First-principles data

At the r2SCAN+rVV10 level, CsSbB₆O₁₂ [R3, rhombohedral] shows an ε(0) of 4.

According to r2SCAN meta-GGA, Pb(BF4)F [Cm] has an ε(0) of 16.

According to r2SCAN+rVV10, TlCa2SbTe4 [Cmmm] has an ε(0) of 90.

According to r2SCAN meta-GGA, GeSi₂O₆ [C2, monoclinic] has an ε(0) of 5.